Computed values

1. Pb3GeSSe2Te, sheet, uniaxially strained by +1.5% along a shortest lattice vector: GGA-PBE (remark: doubtful) VBM depth below vacuum 4.55 eV
2. Cd2Zn5S6Se (space group R3m, no. 160): Stillinger-Weber (force field) lowest q = 0 optical phonon frequency ν_opt (minus sign if imaginary) 32.81 cm^-1
3. half-Heusler LiMgP (space group F-43m): GGA-PBEsol (remark: without LO-TO splitting) ω_max(Γ) 348 cm^-1
4. RhFeO3 (space group Pnma, no. 62): PBE+U average volume per atom 10.3 Å³/atom
5. alpha-Ta2C, (0001)-plane biaxial strain: -0.5%: DFT-LDA lowest q = 0 optical phonon frequency ν_opt (minus sign if imaginary) 133.2 cm^-1
6. PbCdSSe (space group Pmm2, no. 25): GGA-PBEsol calculated direct band gap 1.258 eV
7. Ca3La3Sn2 (space group Pmmm), -3% biaxial strain in the (001) plane: GGA-PBEsol average volume per atom 29.4 Å³/atom
8. PbPTe3 (space group P21/c, no. 14): GGA-PBEsol mean radius of the first coordination shell around the tellurium site 2.493 Å
9. Pt4Tl2Bi3I3, sheet: HSE06@PBE calculated bandgap 1.76 eV
10. L12 Au3Li: optB88-vdW formation energy per atom -0.35 eV/atom
11. SrLuAl4Ge4 (space group P2/m, no. 10): r²SCAN (remark: doubtful: it includes the strain energy of another functional's geometry) formation energy per atom -0.43 eV/atom
12. Zn6Se5Te (space group R3, no. 146): DFT-LDA formation energy per atom -0.60 eV/atom